Calculated properties

DD-r2SCAN gives N on O's site in rutile GeO2 (P42/mnm) (net spin 1 μB at charge 0 and 0 μB at charge -1) an acceptor ionization energy (0/-1) of 2.99 eV and a charge-state transition level (0/-1) under the CBM of 2.01 eV.
rev-vdW-DF2 predicts that F on As's site in free-standing monolayer arsenene (buckled honeycomb) (remark: the same atoms are lower as another defect; such values missed their lab check) has an acceptor ionization energy (0/-1) of 1.46 eV, a charge-state transition level (0/-1) under the CBM of 0.10 eV and an ε(0/-1) vs. vacuum of -4.03 eV.
r2SCAN with HSE06 band edges predicts that Mo in an interstitial position in inverse spinel SnZn2O4 (P4122, no. 91) (remark: a lower state may be missing; the guest may have taken a host atom's site; less sure for a partly filled d or f shell; an unsure finite-size correction; a charge may not be stable; the host's gap may be too narrow) has a charge-state transition level (+5/+4) referenced to the VBM of 1.15 eV and a charge-state transition level (+5/+4) under the CBM of 2.12 eV.
r2SCAN with HSE06 band edges gives Y on C's site in Si2CN4 (Aea2) (remark: an unsure finite-size correction; less sure for a partly filled d or f shell; the host's gap may be too narrow; this method missed its lab check) a charge-state transition level (+3/+2) referenced to the VBM of 1.09 eV and a charge-state transition level (+3/+2) under the CBM of 4.68 eV.
DD-RSH-CAM predicts that Sn incorporated on the Nb sublattice in ferroelectric NbLiO3 (R3c, no. 161) (remark: a charge may not be stable; this method missed its lab check) has a charge-state transition level (+2/-1) referenced to the VBM of 2.03 eV, a charge-state transition level (+2/-1) under the CBM of 4.16 eV and a charge-state transition level (-1/-2) under the CBM of 0.52 eV.
r2SCAN+rVV10 with spin–orbit coupling gives Al_Sn in free-standing puckered monolayer SnSe (remark: such values missed their lab check) a charge-state transition level (+1/0) referenced to the VBM of 0.81 eV, a donor ionization energy (+1/0) of 0.49 eV and an ε(+1/0) vs. vacuum of -3.83 eV.
DFT-HSE06 gives B on Be's site next to B on Be's site in wurtzite BeO (P63mc) (in its lowest form at each charge) (remark: the pair may not be bound; its two charges lie on unlike sites or axes; not checked against measurements) a charge-state transition level (+2/0) referenced to the VBM of 6.06 eV, a d(ET − EV)/dp, +2/0 level of 18 meV/GPa and a ∂(E_CBM − ε(+2/0))/∂P of 32 meV/GPa.
DFT-HSE06 predicts that Cu incorporated on the La sublattice in hexagonal La2O3 (net spin 1 μB at charge -1 and 0 μB at charge -2) (remark: it has rearranged away from the named sites) has a charge-state transition level (-1/-2) referenced to the VBM of 2.48 eV and a charge-state transition level (-1/-2) under the CBM of 2.76 eV.
DFT-r2SCAN predicts that an extra Ca atom in amorphous Al3O3N (mean over cells' lowest sites) (remark: not checked against measurements; a learned potential made the glass; a charge between them is left out, as it didn't stay on the guest) has a charge-state transition level (+2/0) referenced to the VBM of 2.79 eV.
DD-PBE0 on r2SCAN geometries predicts that amorphous SrTiO3 with one added Rh atom (mean over cells' lowest sites) (remark: not checked against measurements; a learned potential made the glass) has a charge-state transition level (+3/+2) referenced to the VBM of 2.35 eV, a charge-state transition level (+2/+1) referenced to the VBM of 2.64 eV and a charge-state transition level (+1/-1) referenced to the VBM of 4.08 eV.
DFT-HSE06 predicts that Hg on Ge's site in diamond-cubic Ge (Fd-3m) (in its lowest form at each charge) has a charge-state transition level (-1/-2) referenced to the VBM of 0.31 eV, a d(ET − EV)/dp, -1/-2 level of 10 meV/GPa and a ∂(E_CBM − ε(-1/-2))/∂P of 40 meV/GPa. Experimentally, Ge (Fd-3m) has a defect level above the valence band of 0.0915 eV (for Hg, double acceptor, neutral, substitutional).
G0W0 from r2SCAN + r2SCAN relaxation energies gives W incorporated on the Al sublattice in AlGa3P4 (P-43m, no. 215) (an ordered alloy) (remark: spin-orbit coupling matters here, and is left out; less sure for a partly filled d or f shell; not converged with the cell's size; not checked against measurements) an acceptor ionization energy (0/-1) of 1.82 eV.
DD-RSH-CAM + a hydrogenic model with r2SCAN's band mass predicts that Au incorporated on the Pb sublattice in clausthalite (PbSe) (remark: spin-orbit coupling matters here, and is left out; less sure for a partly filled d or f shell; this method missed its lab check) has an acceptor ionization energy (0/-1) of 0.00 eV and a charge-state transition level (0/-1) under the CBM of 0.54 eV.
DD-r2SCAN predicts that H in an interstitial position in Cu2O (Pn-3m, no. 224) (net spin 0 μB at charge +1 and 1 μB at charge 0, in a metastable form at charge +1) has a charge-state transition level (+1/0) referenced to the VBM of 0.43 eV and a donor ionization energy (+1/0) of 1.71 eV.
DFT-HSE06 gives N incorporated on the O sublattice paired with Sb incorporated on the Sn sublattice in rutile SnO2 (P42/mnm, no. 136) (in its lowest form at each charge) (remark: not checked against measurements) a charge-state transition level (+1/0) referenced to the VBM of 1.77 eV, a d(ET − EV)/dp, +1/0 level of -2 meV/GPa and a ∂(E_CBM − ε(+1/0))/∂P of 58 meV/GPa.
r2SCAN with HSE06 band edges gives Gd on Si's site in α-Si3N4 (P31c) (on the 6c site with 4 N neighbours at a mean 1.74 Å) (remark: an unsure finite-size correction; the carriers may be the host's own; a charge may not be stable; the host's gap may be too narrow; this method missed its lab check; 4f levels left out) a charge-state transition level (-1/-3) referenced to the VBM of 5.79 eV and a charge-state transition level (-1/-3) under the CBM of 0.34 eV.
G0W0 from r2SCAN + r2SCAN+rVV10 relaxation energies predicts that Bi incorporated on the Se sublattice in monoclinic As2Se3 (on the 4e site with 2 As neighbours at a mean 2.45 Å) (remark: spin-orbit coupling matters here, and is left out; not converged with the cell's size; not checked against measurements) has a charge-state transition level (+1/0) referenced to the VBM of 0.68 eV and an acceptor ionization energy (0/-1) of 1.18 eV.
r2SCAN with HSE06 band edges + a polaron self-interaction correction gives B incorporated on the Ga sublattice in Al7GaN8 (Cm, no. 8) (an ordered alloy) (remark: the host's gap may be too narrow) a charge-state transition level (+1/0) referenced to the VBM of 0.79 eV and a donor ionization energy (+1/0) of 4.44 eV.
DFT-HSE06 predicts that Bi incorporated on the Al sublattice in normal spinel Al2MgO4 (remark: spin-orbit coupling matters here, and is left out; a charge may not be stable; the host's gap may be too narrow) has a charge-state transition level (+2/+1) referenced to the VBM of 2.48 eV, a charge-state transition level (+2/+1) under the CBM of 4.70 eV, a charge-state transition level (+1/0) referenced to the VBM of 2.65 eV and a donor ionization energy (+1/0) of 4.53 eV.
r2SCAN with HSE06 band edges predicts that interstitial Au in BN (F-43m) (remark: a lower state may be missing; not converged with the cell's size; spin-orbit coupling matters here, and is left out; less sure for a partly filled d or f shell; the host's gap may be too narrow; the guest may have taken a host atom's site) has a charge-state transition level (+1/-1) referenced to the VBM of 3.08 eV and a charge-state transition level (+1/-1) under the CBM of 2.71 eV.
r2SCAN with HSE06 band edges + a polaron self-interaction correction predicts that N on Se's site in MgZn7Se8 (F-43m) (an ordered alloy, on the 16e site with 3 Zn + 1 Mg neighbours at a mean 2.47 Å) (remark: may be too deep; the host's gap may be too narrow; this method missed its lab check) has an acceptor ionization energy (0/-1) of 0.16 eV and a charge-state transition level (0/-1) under the CBM of 2.33 eV.
PBEsol on r2SCAN geometries gives Mo interstitial in hydrogenated amorphous silicon nitride (a-SiN:H, 20 at.% H) (mean over cells' lowest sites) (remark: not checked against measurements; the glass is a bond-switching model; this method may prefer other sites) a charge-state transition level (+2/+1) referenced to the VBM of 0.65 eV.
G0W0 from r2SCAN + r2SCAN relaxation energies predicts that I incorporated on the P sublattice in cubic GaP (remark: a charge may not be stable; not converged with the cell's size; not checked against measurements) has a charge-state transition level (+2/+1) referenced to the VBM of 1.81 eV and a charge-state transition level (+1/0) referenced to the VBM of 1.88 eV.
DFT-HSE06 predicts that Cr incorporated on the Ga sublattice in Al3GaP4 (P-43m, no. 215) (an ordered alloy) (remark: less sure for a partly filled d or f shell; this method missed its lab check) has a charge-state transition level (+1/0) referenced to the VBM of 0.41 eV, a donor ionization energy (+1/0) of 1.90 eV, an acceptor ionization energy (0/-1) of 1.25 eV and a charge-state transition level (0/-1) under the CBM of 1.06 eV.
HSE06 + a hydrogenic model with r2SCAN's band mass predicts that Re incorporated on the In sublattice in hexagonal InN (remark: an unsure finite-size correction; spin-orbit coupling matters here, and is left out; less sure for a partly filled d or f shell; this method missed its lab check) has a charge-state transition level (+1/0) referenced to the VBM of 0.68 eV and a donor ionization energy (+1/0) of 0.00 eV.
HISS predicts that an In substitutional paired with a Se substitutional in diamond cubic Si (net spin 0 μB at charge +1 and 1 μB at charge 0) (remark: this method missed its lab check) has a charge-state transition level (+1/0) referenced to the VBM of 1.22 eV and a donor ionization energy (+1/0) of 0.20 eV.
HSE06 on r2SCAN geometries predicts that amorphous Ta3N5 with one added Ni atom (mean over cells' lowest sites) (remark: not checked against measurements; a learned potential made the glass; charge or spin leaves the guest in some cells; an electronic state is unsure) has a charge-state transition level (+1/0) referenced to the VBM of 1.83 eV.
HSE06 on r2SCAN geometries gives an extra Zn atom in amorphous La2O3 (mean over cells' lowest sites) (remark: not checked against measurements; a learned potential made the glass; charge or spin leaves the guest in some cells) a charge-state transition level (+2/0) referenced to the VBM of 3.45 eV.
DD-r2SCAN gives Au incorporated on the Zr sublattice in monoclinic ZrO2 (net spin 1 μB at charge -2 and 0 μB at charge -3, in a metastable form at charge -2) (remark: it has rearranged away from the named sites) a charge-state transition level (-2/-3) referenced to the VBM of 3.35 eV and a charge-state transition level (-2/-3) under the CBM of 2.66 eV.
PBEsol on r2SCAN geometries gives amorphous SiO2 with one added Au atom (mean over cells' lowest sites) (remark: not checked against measurements; a learned potential made the glass; charge or spin leaves the guest in some cells; an electronic state is unsure; inside a band) a charge-state transition level (+3/+2) referenced to the VBM of -1.17 eV.
DD-r2SCAN predicts that Si incorporated on the Al sublattice paired with a missing Al atom in wurtzite AlN (net spin 2 μB at charge 0 and 1 μB at charge -1) has an acceptor ionization energy (0/-1) of 2.57 eV and a charge-state transition level (0/-1) under the CBM of 4.08 eV.
HSE06 + a hydrogenic model with r2SCAN's band mass gives Ge on Al's site in luzonite Ga3AlAs4 (P-43m) (an ordered alloy) (remark: this method missed its lab check) a charge-state transition level (+1/0) referenced to the VBM of 1.67 eV and a donor ionization energy (+1/0) of 0.00 eV.